Calculated properties

Be on Al's site next to Te on As's site in zinc-blende AlAs (F-43m) (charge 0, atom: Be with 3 As at 2.27 Å and 1 Te at 2.54 Å, part of the defect) was studied in PBEsol ΔSCF on r2SCAN geometries (remark: such values missed their lab check, which had only other elements; one k-point can split like atoms by about 0.3 eV), where its core-level Be 1s binding-energy shift (relative to Be on Al's site at charge -1) equals 0.53 eV.
Within PBEsol ΔSCF on r2SCAN geometries, B on Be's site in wurtzite BeO (P63mc) (charge -3, atom: Be with 3 O at 1.62 to 1.70 Å, 1 B at 1.77 Å and 2 Be at 2.12 to 2.28 Å, 1.8 Å from the defect) (remark: such values missed their lab check, which had only other elements) is found to have a core-level Be 1s binding-energy shift (relative to the perfect crystal) of -3.03 eV.